DFT results

Mn2ZrWO8 (Cmmm) | r2SCAN+U | O 2p PDOS per atom integrated over occupied states 4.9 | O 2p-band center vs. VBM (occupied states) -3.35 eV
Ta3GdO9 (P-1) | r²SCAN | energy separation to the next valence band of the same spin 0.02 eV
IrFeLi4O6 (C2) | r2SCAN+U (remark: Some of its fitted couplings may be false, so none of these values can be relied on) | Curie–Weiss temperature -72 K
Ba4SrTe5 (R-3m) | r2SCAN+rVV10 | C11 57.2 GPa | C12 17.1 GPa | C13 24.9 GPa | C33 50.2 GPa | C44 28.1 GPa | C14 10.9 GPa
Ca2PtGa (R3m) | r2SCAN+rVV10 | reflectance at a wavelength of 450 nm 40 % | reflectance at a wavelength of 550 nm 55 % | reflectance at a wavelength of 633 nm 65 % | reflectance at a wavelength of 650 nm 67 %
V2MnCaBa2F14 (C2/c) | r2SCAN+U | electron effective mass m_n* (density of states) 29 m_e | effective density of states for electrons at T = 300 K 4e+21 per cm³ | energy difference from the first conduction band to the next with the same spin 0.00 eV | hole DOS effective mass 24 m_e | valence-band effective DOS at 300 K 3e+21 per cm³ | energy separation to the next valence band of the same spin 0.01 eV
Ba4GeAs4 (P42/nmc) | r2SCAN+rVV10 | Ge NQCC (absolute value) 0.845 MHz | highest zero-field quadrupole resonance frequency of the Ge nuclei 0.141 MHz | zz component of the As electric-field-gradient tensor in its principal axis system 24.5 ×10²¹ V/m² | EFG asymmetry (As) 0.25 | As NQCC (absolute value) 184 MHz | highest zero-field quadrupole resonance frequency of the As nuclei 93.0 MHz
Cu2Pt3Fe2 (Cmmm) | r²SCAN | formation energy -0.20 eV per atom
PaAg2Tl2Se4 (C2/m) | r2SCAN+rVV10 | Pa-projected spin moment magnitude from a calculation with spin-orbit coupling 0.90 μB
Pd3NiAg3O8 (C2/m) | r2SCAN+U | Ag 4d PDOS per atom integrated over occupied states 9.8 | band center ε_4d − E_F of occupied Ag states -3.44 eV | Ni 3d PDOS per atom integrated over occupied states 8.2 | band center ε_3d − E_F of occupied Ni states -3.32 eV | Pd 4d PDOS per atom integrated over occupied states 8.0 | band center ε_4d − E_F of occupied Pd states -4.39 eV
Mo2La3O10 (P1) | r2SCAN+U | electron effective mass m_n* (density of states) 4.6 m_e | effective density of states for electrons at T = 300 K 2.5e+20 per cm³ | energy difference from the first conduction band to the next with the same spin 0.02 eV | energy of the opposite-spin conduction band minimum above the CBM 0.04 eV | effective mass of a hole (m*_h) 11 m_e | hole DOS effective mass 8.9 m_e
PtCoO4 (Fdd2) | HSE | computed E_g (one spin channel) 2.45 eV
VOF (Pnma) | HSE | magnitude of the largest V magnetic moment within atomic spheres 1.59 μB
TiTa5Ir2 (P-4m2) | r²SCAN | computed energy band gap 0.00 eV
C6H9BrINO (P21/c) | r2SCAN+rVV10 | H–O nearest-neighbor distance 0.98 Å | H–N nearest-neighbor distance 1.04 Å | C–H nearest-neighbor distance 1.08 Å | NN C–C separation 1.39 Å | C–I nearest-neighbor distance 2.11 Å | H–Br nearest-neighbor distance 2.27 Å
RhScGe (Pnma) | r²SCAN | wavelength at the reflectance minimum 630 nm | reflectance R(λ_dip) 45 %
RhRuCaC2 (I-4m2) | r²SCAN | interband part of Im ε(ω) at a photon energy of 3 eV 11 | interband part of Im ε(ω) at a photon energy of 5 eV 8.6
RbFe2AuBr8 (P-1) | r2SCAN+U+rVV10 shifted to the HSE06 gap | refractive index (589 nm, 38° from c) 2.16 | RI at 589 nm (vibration direction 52° from b) 2.18 | refractive index at 589 nm in a direction 15° from the a axis 2.34
RuAgO3 (R-3) | r²SCAN | electron eff. mass (ab plane) 5.5 m_e | electron effective mass along [001] 3.3 m_e
TlKS4 (P1) | r2SCAN+rVV10 | effective hole mass along a direction tilted 23° from the normal to the b–c plane 0.32 m_e | effective hole mass 10° away from the [111] direction 0.70 m_e | effective hole mass 16° away from the [11−1] direction 1.3 m_e
Sc3OS (Cmcm) | r²SCAN | interband part of Im ε(ω) at a photon energy of 0.5 eV 29 | interband part of Im ε(ω) at a photon energy of 0.75 eV 30 | interband part of Im ε(ω) at a photon energy of 1 eV 28 | interband part of Im ε(ω) at a photon energy of 1.25 eV 18 | interband part of Im ε(ω) at a photon energy of 1.5 eV 16 | interband part of Im ε(ω) at a photon energy of 2 eV 12
PuNa3K3I8 (R-3m) | r2SCAN+U | I 5p-band center vs. VBM (occupied states) -4.18 eV
ordered In0.75Al0.25Sb (P-43m) | GW (G0W0 from r2SCAN) | computed min. direct gap 0.81 eV | Z(VBM) 0.76 | Z_CBM 0.78 | computed SOC-corrected band gap 0.59 eV | computed smallest same-k valence-to-conduction gap with SOC 0.59 eV
VIBr (P21/m) | r2SCAN+U+rVV10 | V-projected spin moment magnitude from a calculation with spin-orbit coupling 2.59 μB